Calculated properties

Q: What does MACE-MPA-0 (machine-learned potential) give for Cd6S5Se (space group Cm)?
A: The atomic volume is 26.9 Å³/atom.

Task: estimate the rev-vdW-DF2 result for GeAs2S2Te2 (space group R3m).
Answer: atomic volume 23.8 Å³/atom